crystal  symmetry  case  method  remark  result  observed
aqueous Si-O scission with H₂PO₄⁻ as the etching species (Si(OH)₂F-OSi(OH)₃ cluster for SiO₂)  -  associative attack at 1 molar etchant, with 3 more water molecules included explicitly  LC-ωPBE-D3(BJ)/SMD//B3LYP-D4  this method missed its lab check  Gibbs energy of the reactant complex relative to the separated reactants (25 °C) -18.5 kJ/mol; Gibbs energy of the first transition state relative to the separated reactants (Si-O forms, 25 °C) 12.7 kJ/mol; Gibbs energy of the intermediate relative to the separated reactants (adduct, 25 °C) 0.2 kJ/mol; Gibbs energy of the second transition state relative to the separated reactants (Si-O breaks and H transfer, 25 °C) 30.3 kJ/mol; Gibbs energy of the product complex relative to the separated reactants (25 °C) 1.1 kJ/mol  -
Nb  Im3̄m  H_i at the pure edge dislocation, b = (1/2)⟨111⟩,, b = 1/2⟨111⟩, ξ ∥ ⟨112⟩, (110) glide plane, defect repeated periodically every 8.0 Å along the line  DFT (PBEsol)  -  distance from H to its nearest atom (at the core) 1.96 Å; Löwdin charge of H (at the core) -0.14 e; distance of its best site from the core's centre 3.7 Å; excess Voronoi volume of its best site in the clean core 5.6 %  -
beta-Si₃N₄  -  substitutional Ge impurity at the N site, at the N site with 3 Si neighbors (average distance 1.74 Å), spin moment 0 μB in the +3 charge state and 1 μB in the +2 charge state, with the +2 charge state in a metastable structure  hybrid DFT (HSE06)  it has rearranged away from the named sites; one charge is never the lowest (negative U)  mass-weighted displacement ΔQ between the charge states (+3/+2) 4.45 amu^½ Å; largest displacement of an atom between the charge states (+3/+2) 0.48 Å  -
4H-SiC  P63mc  vacancy of Si next to interstitial H, 4H polytype, charge -1, spin 1, on the hexagonal site of Si, about C3v symmetry, nucleus: C with 3 Si at 1.83 Å, with the most spin, mean of 3 alike  DD-PBE0 on HSE06 geometries  -  isotropic ¹³C hyperfine coupling a 54.0 MHz; axial ¹³C hyperfine coupling b (A∥ = a + 2b) 22.6 MHz; net spin on the atom (in its Voronoi cell) 0.504 electrons  -
bare amorphous InGaZnO4  -  Si atom (in Cl2HSi; bonded to H and 2 Cl, and to O of the surface) of reacted SiHCl3 (split into Cl2HSi (on O and Zn) and Cl (on Ga)), coverage 0.86 per nm²  r2SCAN+rVV10  one small patch, and a learned potential made the glass; other products may be lower  bond length Si-H 1.46 Å; shortest bond length Si-Cl 2.02 Å; longest bond length Si-Cl 2.16 Å; bond length Si-O (to the surface) 1.59 Å; height above the adsorbate-free surface's top heavy atom 0.9 Å  -
cleavage of the Si–N bond by aqueous F⁻ in the Si(OH)₃-NHBH₂ cluster model of SiBN  -  associative attack at 1 molar etchant, with 3 more water molecules included explicitly  DLPNO-CCSD(T)/CBS//B3LYP-D4 plus ωB97M-V/SMD solvation  this method missed its lab check; ωB97M-V's Si-N barriers are far below those from measured etch rates  Gibbs energy barrier at 25 °C (largest rise from the reactants or any minimum reached first) 94.7 kJ/mol; log10 of the Eyring rate per bond in s⁻¹ (25 °C, 1 mol/L of etchant) -3.8  -
an isolated pair of neutral Co and In atoms  -  lowest electronic state found, head-on collision, by centre-of-mass energy  scalar-relativistic LDA  not checked against measurements  distance of closest approach (at 1 eV) 1.807 Å; distance of closest approach (at 3 eV) 1.722 Å; distance of closest approach (at 10 eV) 1.554 Å; distance of closest approach (at 30 eV) 1.340 Å; distance of closest approach (at 100 eV) 1.087 Å; distance of closest approach (at 300 eV) 0.842 Å  -
gas-phase reaction Al(C2H5)Br2 → AlHBr2 + C2H4  -  -  PBE0-D3(BJ)  the same calculation in ωB97M-V missed its lab check  reaction enthalpy at 298 K 145.1 kJ/mol; reaction entropy at 298 K and 1 bar 142 J/(mol K)  -
gaseous ZnEt(vinyl)  -  name: ethyl(vinyl)zinc  r2SCAN-D4//ωB97X-D3(BJ)  not checked against measurements  vertical ionization energy 8.67 eV; adiabatic ionization energy 8.21 eV  -
aqueous-phase scission of the silicon–oxygen bond in Si(OH)₃-OSi(OH)₃ (a molecular model for SiO₂) by HF  -  associative attack at 1 molar etchant, with 3 more water molecules included explicitly  PBE0-D3(BJ)/SMD//B3LYP-D4  this method missed its lab check  Gibbs energy barrier at 25 °C (largest rise from the reactants or any minimum reached first) 54.5 kJ/mol; log10 of the Eyring rate per bond in s⁻¹ (25 °C, 1 mol/L of etchant) 3.3  -
Mn at the fcc Ir Σ9 (114)[11̄0] symmetric tilt GB  -  1 solute atom per 1.25 nm²  DFT (r2SCAN)  not checked against measurements; the parted cell's thin grains changed as it relaxed  free-surface segregation energy from a substitutional site in bulk Ir (negative if bound) (solute left where the cleavage finds it) -0.21 eV  -
Si  -  substitutional Re, -1 charge state, excluding phonon scattering by free carriers  r2SCAN + T-matrix and Boltzmann transport  this method missed its lab check on dopants that give free carriers; rough, as it's largely extrapolated to long waves  lattice thermal conductivity at 300 K (1e21 defects/cm³) 16.8 W/(m K)  -
TiN(100) (clean surface)  -  reaction CH3S* → CH3* + S* at a full inhibitor layer of methanethiol (bound by MeSH → CH3S* + ½ H2; 6.2 per nm²), in-plane cell area 1.78 nm²  optB88-vdW//r2SCAN+rVV10  r2SCAN+rVV10 missed its lab check on layers' densities and losses  activation barrier 1.75 eV  -
dissociation of adsorbed CH₃O into adsorbed CH₃ and O on Mo/N-terminated β-Mo₂N(001)  -  -  RPBE//rev-vdW-DF2  not checked against measurements  reaction energy (each species adsorbed separately) -0.40 eV  -
gas-phase reaction Te(hmds)2 → Te(hmds) + hmds  -  hmds: bis(trimethylsilyl)amido  PBE0-D3(BJ)  not checked against measurements  bond dissociation enthalpy at 298 K 234.9 kJ/mol; reaction entropy at 298 K and 1 bar 252 J/(mol K)  -
Cu  Fm-3m  Be on Cu's site at the top of the slip by 1/2[1-10] on (110)  DFT (r2SCAN)  not checked against measurements  segregation energy (on the site nearest the fault plane, negative if bound) -0.335 eV  -
amorphous HfO2 with 6.7 OH per nm²  -  HfI4 adsorbed on a full inhibitor layer of butylphosphonic acid (bound by BuPO3H2 + OH* → PC4H10O3* + H2O; 3.3 per nm²), 1.19 nm² cell  transition-state theory on HSE06-D3(BJ)//r2SCAN+rVV10  not checked against measurements; one patch of a glass that a learned potential made; with estimated vibrations  Arrhenius activation energy of molecular desorption (250 °C) 0.73 eV; log10 of the rate constant of molecular desorption in s⁻¹ (150 °C) 9.0; log10 of the rate constant of molecular desorption in s⁻¹ (250 °C) 10.7; log10 of the rate constant of molecular desorption in s⁻¹ (350 °C) 11.8  -
amorphous Al2O3 with 7.2 OH per nm²  -  reaction MoCl5 → MoCl4* + Cl* at a full inhibitor layer of butylsilane (bound by SiH3(nBu) + H* → SiC4H11* + H2; 2.7 per nm²), 1.11 nm² cell, gas at 10 Pa  transition-state theory on optB88-vdW//r2SCAN+rVV10  not checked against measurements; an unconfirmed saddle; one patch of a glass that a learned potential made; the slab has a lower form; with estimated vibrations  log10 of the rate constant of the reaction from the adsorbed state in s⁻¹ (400 °C) 4.8  -
boron-doped wurtzite Al₀.₆₇Sc₀.₃₃N (8.33% of cation sites)  -  (0001) film, εxx = εyy = 0%, single SQS cell (Al₂₈Sc₁₆B₄N₄₈)  r2SCAN+rVV10  this method missed its lab check  optical permittivity perpendicular to c 5.12; optical permittivity along c 5.35  -
amorphous indium gallium zinc oxide with an atomic ratio of In:Ga:Zn = 1:2:1  -  O atom (bonded to 3 Ga; to 3 Ga and 1 Zn without the defect; 3.97 Å from the defect) at interstitial H (charge +1; as a hydroxyl; nearest metals Zn at 2.3 Å, Ga at 2.5 Å, In at 2.7 Å, Zn at 2.8 Å and Ga at 3.0 Å)  DFT (r2SCAN)  such values missed their lab check; a learned potential made the glass; includes a lasting rearrangement of the glass  quadrupole coupling C_Q of ¹⁷O 6.04 MHz; field-gradient asymmetry η 0.12  -
V3CAs  Cmcm  r2SCAN structure, axes a < c < b  hybrid DFT (HSE06)  -  ballistic conductance per area (across the (001) plane) 0.592 ×10¹⁵ S/m²; ballistic conductance per area (across the (100) plane) 0.594 ×10¹⁵ S/m²; ballistic conductance per area (across the (010) plane) 0.452 ×10¹⁵ S/m²; ballistic conductance per area (across the (110) plane) 0.582 ×10¹⁵ S/m²; ballistic conductance per area (across the (101) plane) 0.621 ×10¹⁵ S/m²; ballistic conductance per area (across the (011) plane) 0.581 ×10¹⁵ S/m²  -
gas-phase reaction Mo(CO)5 + SiH3OH → MoH(OSiH3)(CO)5  -  second reactant: a molecular model of a lone silanol, in its smallest model; surface modeled: silica  ωB97X-D3(BJ)  -  H-O distance (broken bond, in the product) 3.64 Å; H-O Mayer bond order (broken bond, in the product) 0.00; Mo-H distance (new bond in the product) 1.72 Å; Mo-H Mayer bond order (new bond in the product) 0.69; Mo-O distance (new bond in the product) 2.08 Å; Mo-O Mayer bond order (new bond in the product) 0.69  -
TaAs  I4₁md  unsupported (100) film with a thickness of 1.72 nm, made, thickness of 10 atomic planes  DFT (r2SCAN)  -  density of states at the Fermi level 0.219 states/(eV atom)  -
MoSi₂ (1 1 2) surface  I4/mmm  outer planes as cut: Si/Si/Mo/Si at depths of 0.0/0.7/1.3/2.0 Å, axes: 3.2 × 3.2 × 7.9 Å  rev-vdW-DF2  not checked against measurements  work function 4.63 eV  MoSi2 (I4/mmm): work function 4.73 eV